First-principles data

Task: estimate the HISS result for Rh4Ti2SiGe (space group Cmmm, no. 65).
Answer: near-Fermi-level density of states (DOS, window half-width ≈ 0.4 eV) 0.131 states/eV per atom, Hill shear modulus 103.5 GPa, VRH-averaged elastic modulus E 273.4 GPa, highest phonon frequency at q = 0 for the cell used in the calculation 378.6 cm-1, Poisson's ratio (Voigt–Reuss–Hill average) 0.320 and polycrystalline P-wave velocity 6.478 km s⁻¹

Q: What does r²SCAN give for Zn2Hg3Mg3O8 (space group P4mm, no. 99) (with the lattice vectors of Mg3Cd3Zn2O8)?
A: The calculated energy gap is 0.0 eV.

Q: What does LDA give for In3GaTe2SeS (space group Cm)?
A: The formation enthalpy is -0.4 eV per atom.

Task: estimate the r²SCAN result for hexagonal BaBr2 (-3% [1-100] uniaxial strain).
Answer: E_strained − E_unstrained 3.119 meV per atom and uniaxial stress σ (positive in tension) -0.966 GPa

Task: estimate the r²SCAN result for ZrVN (space group P3m1).
Answer: ab-plane electron-phonon resistivity at 300 K 48.51 μΩ-cm, c-axis electron-phonon resistivity at 300 K 33.96 μΩ-cm, electron-phonon coupling constant λ 0.277 and electron MFP at 300 K 5.987 nm

Q: What does r²SCAN give for AlSiP (space group P3m1, no. 156) ((0001) biaxial strain, ε = -3%)?
A: The relative change in the (0001) interplanar spacing is 1.442 %.

Task: estimate the optB88-vdW result for IrCo2 (space group P-6m2, no. 187) (remark: not the ground state).
Answer: mean atomic volume 12 Å³ per atom

Q: What does GGA-PBEsol give for Al2CO (space group P-4m2, no. 115) ((001) biaxial strain, ε = +2%)?
A: The frequency of the lowest Γ-point optical mode (negative values denote imaginary frequencies) is 308.3 cm-1, the direction-averaged lattice contribution to the thermal conductivity at 300 K is 49.25 W/(m K), the 300 K lattice thermal conductivity (LTC) transverse to the c axis is 56.16 W/(m K), the lattice thermal conductivity parallel to c (300 K) is 35.43 W/(m K) and the directionally averaged lattice thermal conductivity at 300 K without isotope scattering is 49.34 W/(m K).